First-principles data

rev-vdW-DF2 predicts that the reaction ZrI4* + AlCl3* → AlCl3I* + ZrI3* on Al-terminated D023-ZrAl3(110) has a Zr-I distance in the transition state (breaking bond) of 4.83 Å, a I-Al distance in the transition state (forming bond) of 3.06 Å, a magnitude of the transition state's imaginary frequency (rigid slab) of 42 cm-1, a net Bader charge on the adsorbate in the transition state of -2.27 e and a zero-point correction to the forward barrier of -0.01 eV.